1. trigonal Au₂Ba₃ in P3̄m1: r2SCAN plasma frequency 3.22 eV, rms Fermi velocity 4.89 ×10⁵ m/s, resistivity times mean free path 24.0 ×10⁻¹⁶ Ω m², lowest plasma frequency 3.10 eV, highest plasma frequency 3.45 eV, resistivity times mean free path along best axis 21.8 ×10⁻¹⁶ Ω m²
2. KCu2F8 in I422: r2SCAN plasma frequency 0.71 eV, rms Fermi velocity 0.52 ×10⁵ m/s, resistivity times mean free path 67.5 ×10⁻¹⁶ Ω m², lowest plasma frequency 0.11 eV, highest plasma frequency 0.86 eV, resistivity times mean free path along best axis 46.6 ×10⁻¹⁶ Ω m²
3. Ca2NiRh3Ge4 in P-4m2: r2SCAN plasma frequency 3.80 eV, rms Fermi velocity 4.15 ×10⁵ m/s, resistivity times mean free path 15.3 ×10⁻¹⁶ Ω m², lowest plasma frequency 2.16 eV, highest plasma frequency 4.40 eV, resistivity times mean free path along best axis 11.6 ×10⁻¹⁶ Ω m²
4. monoclinic Eu₂P₃O₁₀ in Cm: r2SCAN plasma frequency 0.09 eV, rms Fermi velocity 0.06 ×10⁵ m/s, resistivity times mean free path 359 ×10⁻¹⁶ Ω m², lowest plasma frequency 0.05 eV, highest plasma frequency 0.12 eV, resistivity times mean free path along best axis 230 ×10⁻¹⁶ Ω m²